Simulation summary

aqueous cleavage of the Si-O bond of Si(CH(CH3)2)(OH)2-OSiH3 (a cluster model of a low-k film or a silane's monolayer) by F⁻, associative attack at 1 molar etchant, with 3 more water molecules included explicitly by LC-ωPBE-D3(BJ)/SMD//B3LYP-D4 (remark: this method missed its lab check) -> largest free energy barrier at 25 °C measured from the reactants or any preceding minimum 82.8 kJ mol⁻¹, lg(k/s⁻¹) per bond from Eyring theory at 25 °C and c(etchant) = 1 mol/L -1.7
F⁻-mediated aqueous Si–N bond hydrolysis in the SiF$_{3}$-N(SiH$_{3}$)$_{2}$ cluster model of SiN_x, 3 extra explicit H2O, [etchant] = 1 M, associative alternative to the lowest pathway found by r²SCAN-D4/SMD//B3LYP-D4 (remark: this method missed its lab check; ωB97M-V's Si-N barriers are far below those from measured etch rates) -> largest free energy barrier at 25 °C measured from the reactants or any preceding minimum 70.5 kJ mol⁻¹
the aqueous cleavage of the Ta-O bond of TaO(OH)2-OTaO(OH)2 (a cluster model of Ta2O5) by NH2OH (by its O), 3 further explicit waters, etchant at 1 mol/L, a path on which the metal first binds the new group by LC-ωPBE-D3(BJ)/SMD//B3LYP-D4 (remark: this method missed its lab check; the metal has fewer neighbors than in many solids, so may react far more easily than its film; the metal may hold too few waters; ωB97M-V's barriers on metals are below measured ones; forms with a further bridge, which can be much lower, were left out) -> largest free energy barrier at 25 °C measured from the reactants or any preceding minimum 54.1 kJ mol⁻¹, lg(k/s⁻¹) per bond from Eyring theory at 25 °C and c(etchant) = 1 mol/L 3.3
Al–O bond rupture by aqueous HCl attack on aluminum silicate modeled as the [Al(OH)$_{3}$–OSi(OH)$_{3}$]⁻ cluster, via initial addition of the incoming ligand to the metal, 1 M etchant as a preformed complex, 3 added explicit waters by PBE0-D3(BJ)/SMD//B3LYP-D4 (remark: this method missed its lab check; the metal has fewer neighbors than in many solids, so may react far more easily than its film; the metal may hold too few waters; ωB97M-V's barriers on metals are below measured ones; forms with a further bridge, which can be much lower, were left out) -> largest free energy barrier at 25 °C measured from the reactants or any preceding minimum 54.4 kJ mol⁻¹, log10 of the per-bond transition state theory rate in s⁻¹ at 25 °C with 1 M preformed etchant complex 3.3
Hf-N bond-breaking reaction in wet etching of an oxidized hafnium nitride surface (modeled as the cluster Hf(OH)$_{3}$-NHHf(OH)$_{3}$) by aqueous HCl, via initial addition of the incoming ligand to the metal, 1 M etchant as a preformed complex, 3 added explicit waters by LC-ωPBE-D3(BJ)/SMD//B3LYP-D4 (remark: this method missed its lab check; the metal has fewer neighbors than in many solids, so may react far more easily than its film; the metal may hold too few waters; ωB97M-V's barriers on metals are below measured ones; forms with a further bridge, which can be much lower, were left out) -> largest free energy barrier at 25 °C measured from the reactants or any preceding minimum 65.3 kJ mol⁻¹, log10 of the per-bond transition state theory rate in s⁻¹ at 25 °C with 1 M preformed etchant complex 1.4
aqueous cleavage of the Al-O bond of [C2H8AlO8]⁺ (SMILES O=C1[O][Al+:1](<-[OH2])(<-[OH2])(<-[OH2])(<-[OH2:2])[O]C1=O, between its mapped atoms) by water, neat H₂O, water-exchange pathway, 3 added explicit H₂O by r²SCAN-D4/SMD//B3LYP-D4 (remark: this method missed its lab check; ωB97M-V's barriers on metals are below measured ones) -> largest free energy barrier at 25 °C measured from the reactants or any preceding minimum 36.3 kJ mol⁻¹, log10 of the Eyring rate constant per bond (s⁻¹) in pure water at 25 °C 6.4
wet-etch step in which HCl in water breaks the Ge-F bond of Ge(OH)$_{3}$-F, 3 more waters included explicitly, 1 mol dm⁻³ etchant with its components already associated, proceeds associatively by LC-ωPBE-D3(BJ)/SMD//B3LYP-D4 (remark: this method missed its lab check) -> largest free energy barrier at 25 °C measured from the reactants or any preceding minimum 31.8 kJ mol⁻¹, log10 of the per-bond transition state theory rate in s⁻¹ at 25 °C with 1 M preformed etchant complex 7.2
Si–Si bond cleavage by water in the Si cluster model SiH$_{2}$(OH)-SiF$_{3}$ in the aqueous phase, in pure water, 3 extra waters treated explicitly, associative pathway other than the most favorable one found by ωB97M-V/SMD//B3LYP-D4 (remark: this method missed its lab check; the vibrations don't confirm a saddle) -> largest free energy barrier at 25 °C measured from the reactants or any preceding minimum 53.9 kJ mol⁻¹
Si–O bond cleavage in Si(OSiH$_{3}$)F$_{2}$-OSiH$_{3}$ (SiO$_{2}$ cluster model) by HF with acetic acid in aqueous solution, with 3 extra waters treated explicitly, 1 mol L⁻¹ preassembled etchant, via an associative path other than the lowest path identified by PBE0-D3(BJ)/SMD//B3LYP-D4 (remark: this method missed its lab check) -> largest free energy barrier at 25 °C measured from the reactants or any preceding minimum 51.6 kJ mol⁻¹
aqueous-phase H$_{2}$O$_{2}$ oxidation of the Si-Si bond in a Si(GeH$_{3}$)$_{2}$(OH)-SiH$_{3}$ cluster representing SiGe, microsolvated by 3 additional H2O, c(etchant) = 1 mol/L, oxidation in multiple steps by ωB97M-V/SMD//B3LYP-D4 (remark: this method missed its lab check) -> largest free energy barrier at 25 °C measured from the reactants or any preceding minimum 113.4 kJ mol⁻¹, lg(k/s⁻¹) per bond from Eyring theory at 25 °C and c(etchant) = 1 mol/L -7.1, per-bond log_10(k$_{TST}$/L mol⁻¹ s⁻¹) at 25 °C in the dilute limit -7.1
hydrolytic Ge–O scission in aqueous acid (H$_{3}$O⁺) of the Ge(OH)$_{3}$-OSiH$_{3}$ cluster representing the oxide of SiGe, associative attack at 1 molar etchant, with 3 more water molecules included explicitly by PBE0-D3(BJ)/SMD//B3LYP-D4 (remark: this method missed its lab check; probably too high, as the hydronium must stay beside the bond) -> largest free energy barrier at 25 °C measured from the reactants or any preceding minimum 60.0 kJ mol⁻¹, lg(k/s⁻¹) per bond from Eyring theory at 25 °C and c(etchant) = 1 mol/L 2.3
aqueous GeH(OH)$_{2}$-SiH$_{3}$ + F⁻ reaction (Ge–Si cleavage, SiGe cluster model), associative attack at 1 molar etchant, with 3 more water molecules included explicitly by PBE0-D3(BJ)/SMD//B3LYP-D4 (remark: this method missed its lab check; ωB97M-V's barriers for Ge and SiGe are far above those from measured etch rates) -> largest free energy barrier at 25 °C measured from the reactants or any preceding minimum 128.9 kJ mol⁻¹, lg(k/s⁻¹) per bond from Eyring theory at 25 °C and c(etchant) = 1 mol/L -9.8
the aqueous cleavage of the Si-N bond of Si(NH2)2F-NHSiH3 (a cluster model of silicon nitride) by HF, 2 further explicit waters, etchant at 1 mol/L, associative path by LC-ωPBE-D3(BJ)/SMD//B3LYP-D4 (remark: this method missed its lab check; probably overstates the barrier, as another protonated group would leave first; ωB97M-V's Si-N barriers are far below those from measured etch rates) -> largest free energy barrier at 25 °C measured from the reactants or any preceding minimum 57.0 kJ mol⁻¹, lg(k/s⁻¹) per bond from Eyring theory at 25 °C and c(etchant) = 1 mol/L 2.8
wet-etch step in which H$_{3}$PO$_{4}$ in water breaks the Si-F bond of SiF$_{3}$-F, 3 extra explicit H2O, [etchant] = 1 M, associative alternative to the lowest pathway found by r²SCAN-D4/SMD//B3LYP-D4 (remark: this method missed its lab check) -> largest free energy barrier at 25 °C measured from the reactants or any preceding minimum 60.6 kJ mol⁻¹
aqueous-phase scission of the silicon–oxygen bond in Si(OH)$_{3}$-OSiH$_{3}$ (a molecular model for SiO$_{2}$) by the HF$_{2}$⁻ ion, associative attack at 1 molar etchant, with 2 more water molecules included explicitly by ωB97M-V/SMD//B3LYP-D4 (remark: this method missed its lab check) -> largest free energy barrier at 25 °C measured from the reactants or any preceding minimum 40.6 kJ mol⁻¹, lg(k/s⁻¹) per bond from Eyring theory at 25 °C and c(etchant) = 1 mol/L 5.7, per-bond log_10(k$_{TST}$/L mol⁻¹ s⁻¹) at 25 °C in the dilute limit 5.7
Hf-O bond breaking by acid hydrolysis (H$_{3}$O⁺, aqueous) in the Hf(OH)$_{3}$-OHf(OH)$_{3}$ cluster model of HfO$_{2}$, 1 further explicit water, etchant at 1 mol/L, hydrolysis by PBE0-D3(BJ)/SMD//B3LYP-D4 (remark: this method missed its lab check; the metal has fewer neighbors than in many solids, so may react far more easily than its film; the metal may hold too few waters; with so few waters the separated reactants lie too high, so the etchant seems too reactive; ωB97M-V's barriers on metals are below measured ones; forms with a further bridge, which can be much lower, were left out) -> largest free energy barrier at 25 °C measured from the reactants or any preceding minimum 53.7 kJ mol⁻¹, lg(k/s⁻¹) per bond from Eyring theory at 25 °C and c(etchant) = 1 mol/L 3.4
aqueous cleavage of the Si-F bond of Si(OH)3-F by water (helped by F⁻), associative attack at 1 molar etchant, with 3 more water molecules included explicitly by ωB97M-V/C-PCM//B3LYP-D4 (remark: this method missed its lab check) -> largest free energy barrier at 25 °C measured from the reactants or any preceding minimum 57.3 kJ mol⁻¹, lg(k/s⁻¹) per bond from Eyring theory at 25 °C and c(etchant) = 1 mol/L 2.8
aqueous-phase attack of the H$_{2}$F$_{3}$⁻ ion that cleaves the Si–N bond of Si(NH$_{2}$)$_{3}$-NHSiH$_{3}$ (a cluster representing silicon nitride), associative attack at 1 molar etchant, with 3 more water molecules included explicitly by ωB97M-V/SMD//B3LYP-D4 (remark: this method missed its lab check; probably overstates the barrier, as another protonated group would leave first; ωB97M-V's Si-N barriers are far below those from measured etch rates) -> largest free energy barrier at 25 °C measured from the reactants or any preceding minimum 39.1 kJ mol⁻¹, lg(k/s⁻¹) per bond from Eyring theory at 25 °C and c(etchant) = 1 mol/L 6.0
wet chemical oxidation of the Si-Ge bond in SiGe (cluster model SiH(GeH$_{3}$)(SiH$_{3}$)-GeH$_{3}$) by aqueous H$_{2}$O$_{2}$, microsolvated by 3 additional H2O, c(etchant) = 1 mol/L, oxidation in multiple steps by ωB97M-V/SMD//B3LYP-D4 (remark: this method missed its lab check; ωB97M-V's barriers for Ge and SiGe are far above those from measured etch rates) -> largest free energy barrier at 25 °C measured from the reactants or any preceding minimum 139.8 kJ mol⁻¹, lg(k/s⁻¹) per bond from Eyring theory at 25 °C and c(etchant) = 1 mol/L -11.7, per-bond log_10(k$_{TST}$/L mol⁻¹ s⁻¹) at 25 °C in the dilute limit -11.7
the aqueous cleavage of the Ge-O bond of Ge(OH)3-OSiH3 (a cluster model of SiGe's oxide) by two HF, 3 further explicit waters, etchant at 1 mol/L, its parts already together, a second alternative to the lowest path found, associative path by LC-ωPBE-D3(BJ)/SMD//B3LYP-D4 (remark: this method missed its lab check) -> largest free energy barrier at 25 °C measured from the reactants or any preceding minimum 48.6 kJ mol⁻¹
H$_{3}$PO$_{4}$-induced splitting of Si(OH)$_{3}$-NHBH$_{2}$ (SiBN model cluster) at its Si–N bond under aqueous conditions, 3 more waters included explicitly, 1 mol dm⁻³ etchant, proceeds directly with no adduct by LC-ωPBE-D3(BJ)/SMD//B3LYP-D4 (remark: this method missed its lab check; ωB97M-V's Si-N barriers are far below those from measured etch rates) -> largest free energy barrier at 25 °C measured from the reactants or any preceding minimum 102.7 kJ mol⁻¹, lg(k/s⁻¹) per bond from Eyring theory at 25 °C and c(etchant) = 1 mol/L -5.2
Si–Br bond scission by HF$_{2}$⁻(aq) in the SiH$_{2}$(SiH$_{3}$)–Br cluster representing a halogen-etched Si surface, associative attack at 1 molar etchant, with 3 more water molecules included explicitly by PBE0-D3(BJ)/SMD//B3LYP-D4 (remark: this method missed its lab check; rough, as its top isn't a saddle) -> largest free energy barrier at 25 °C measured from the reactants or any preceding minimum 33.9 kJ mol⁻¹, lg(k/s⁻¹) per bond from Eyring theory at 25 °C and c(etchant) = 1 mol/L 6.9
cleavage of the Si–C bond in Si(OH)$_{2}$F-CH$_{2}$SiH$_{3}$ (model cluster for SiC or SiCO) by aqueous HF$_{2}$⁻, associative attack at 1 molar etchant, with 3 more water molecules included explicitly by DLPNO-CCSD(T)/CBS//B3LYP-D4 plus ωB97M-V/SMD solvation (remark: this method missed its lab check) -> largest free energy barrier at 25 °C measured from the reactants or any preceding minimum 142.0 kJ mol⁻¹, lg(k/s⁻¹) per bond from Eyring theory at 25 °C and c(etchant) = 1 mol/L -12.1
aqueous cleavage of the Si-N bond of Si(NH2)2F-NHSiH3 (a cluster model of silicon nitride) by H2O2 (keeping its O-O bond), 3 extra explicit H2O, [etchant] = 1 M, associative alternative to the lowest pathway found by PBE0-D3(BJ)/SMD//B3LYP-D4 (remark: this method missed its lab check; a structure keeps a stray imaginary mode; ωB97M-V's Si-N barriers are far below those from measured etch rates) -> largest free energy barrier at 25 °C measured from the reactants or any preceding minimum 49.8 kJ mol⁻¹
Si–O bond cleavage in SiF$_{3}$-OAs(OH)$_{2}$ (a cluster model of As-doped oxide) by OH⁻ in aqueous solution, extra explicit H2O: 3, etchant: 1 M, path: second alternative to the lowest found, mechanism: associative by ωB97M-V/C-PCM//B3LYP-D4 (remark: this method missed its lab check) -> largest free energy barrier at 25 °C measured from the reactants or any preceding minimum 76.2 kJ mol⁻¹
aqueous cleavage of the Si-H bond of Si(SiH3)3-H (a cluster model of silicon) by HF with HCl, 1 M pre-complexed etchant, +3 explicit H2O, direct reaction, no adduct formed by DLPNO-CCSD(T)/CBS//B3LYP-D4 plus ωB97M-V/SMD solvation (remark: this method missed its lab check) -> largest free energy barrier at 25 °C measured from the reactants or any preceding minimum 102.8 kJ mol⁻¹, log10 of the per-bond transition state theory rate in s⁻¹ at 25 °C with 1 M preformed etchant complex -5.2
aqueous Ge(SiH$_{3}$)(OH)$_{2}$-SiH$_{3}$ + F⁻ reaction (Ge–Si cleavage, SiGe cluster model), 1 further explicit water, etchant at 1 mol/L, an alternative to the lowest path found, associative path by DLPNO-CCSD(T)/CBS//B3LYP-D4 plus ωB97M-V/SMD solvation (remark: this method missed its lab check; with so few waters the separated reactants lie too high, so the etchant seems too reactive; ωB97M-V's barriers for Ge and SiGe are far above those from measured etch rates) -> largest free energy barrier at 25 °C measured from the reactants or any preceding minimum 101.9 kJ mol⁻¹
aqueous-phase Si–N bond breaking by H$_{2}$SO$_{4}$ in silicon nitride modeled by the Si(NH$_{2}$)$_{3}$-NH$_{2}$ cluster, 3 more waters included explicitly, 1 mol dm⁻³ etchant with its components already associated, proceeds associatively by LC-ωPBE-D3(BJ)/SMD//B3LYP-D4 (remark: this method missed its lab check; ωB97M-V's Si-N barriers are far below those from measured etch rates) -> Gibbs free energy barrier at 25 °C (largest rise from the reactants or any preceding minimum, including off-path minima) 48.6 kJ mol⁻¹, log10 of the per-bond transition state theory rate in s⁻¹ at 25 °C with 1 M preformed etchant complex 4.3
rupture of the Si–N bond of Si(NH$_{2}$)$_{3}$-NHSiH$_{3}$ (a molecular model of silicon nitride) by a water molecule aided by the H$_{2}$PO$_{4}$⁻ anion under aqueous conditions, associative attack at 1 molar etchant, with 3 more water molecules included explicitly by PBE0-D3(BJ)/SMD//B3LYP-D4 (remark: this method missed its lab check; another path, with a much lower barrier, may be taken instead; ωB97M-V's Si-N barriers are far below those from measured etch rates) -> largest free energy barrier at 25 °C measured from the reactants or any preceding minimum 36.4 kJ mol⁻¹, lg(k/s⁻¹) per bond from Eyring theory at 25 °C and c(etchant) = 1 mol/L 6.4
the aqueous cleavage of the Si-Cl bond of SiCl3-Cl by water, 3 further explicit waters, in pure water, an alternative to the lowest path found, associative path by PBE0-D3(BJ)/SMD//B3LYP-D4 (remark: this method missed its lab check) -> largest free energy barrier at 25 °C measured from the reactants or any preceding minimum 51.3 kJ mol⁻¹
reaction of HF(aq) with the silicon nitride model cage Si$_{4}$(NH)$_{6}$ that breaks the Si–N bond of SiF-NH at one corner (remaining corners terminated with H), associative attack at 1 molar etchant, with 3 more water molecules included explicitly by LC-ωPBE-D3(BJ)/SMD//B3LYP-D4 (remark: this method missed its lab check; ωB97M-V's Si-N barriers are far below those from measured etch rates) -> largest free energy barrier at 25 °C measured from the reactants or any preceding minimum 31.5 kJ mol⁻¹, lg(k/s⁻¹) per bond from Eyring theory at 25 °C and c(etchant) = 1 mol/L 7.3
aqueous cleavage of the Si-O bond of Si(CH2SiH3)(OH)2-OSiH3 (a cluster model of a low-k film or a silane's monolayer) by HF with H3O⁺, 3 more waters included explicitly, 1 mol dm⁻³ etchant with its components already associated, proceeds associatively by PBE0-D3(BJ)/SMD//B3LYP-D4 (remark: this method missed its lab check) -> largest free energy barrier at 25 °C measured from the reactants or any preceding minimum 78.0 kJ mol⁻¹, log10 of the per-bond transition state theory rate in s⁻¹ at 25 °C with 1 M preformed etchant complex -0.9